Calculated properties

FePtPdNi5 intermetallic [P4/mmm], neutral antisite iron on the platinum sublattice, cell size N_atoms = 32; r²SCAN; mean outward shift of the defect site's first shell of neighbours -0.039 Å; largest shift of a host atom 0.064 Å
MgSc3Pd12 intermetallic [P4/mmm], neutral antisite magnesium on the palladium sublattice (site 1 of 5), cell size N_atoms = 32; r²SCAN; mean outward shift of the defect site's first shell of neighbours -0.027 Å; largest shift of a host atom 0.054 Å
tungsten molybdenum vanadium selenide W2MoVSe8 [Pmm2], neutral tungsten monovacancy (site 2 of 2), cell size N_atoms = 24; r2SCAN+rVV10; mean outward shift of the defect site's first shell of neighbours 0.007 Å; largest shift of a host atom 0.087 Å
LaY2In intermetallic [I-4m2], neutral indium monovacancy, cell size N_atoms = 36; r²SCAN; mean outward shift of the defect site's first shell of neighbours 0.051 Å; largest shift of a host atom 0.229 Å